1. La2ScAlO6 (P4/mmm), at 4.5 GPa: DFT (PBE) volume 12.1 Å³ per atom
2. KNaMg2As2 (P4mm), ε_biax = +3% in the (100) plane: DFT (PBE) volume 27.0 Å³ per atom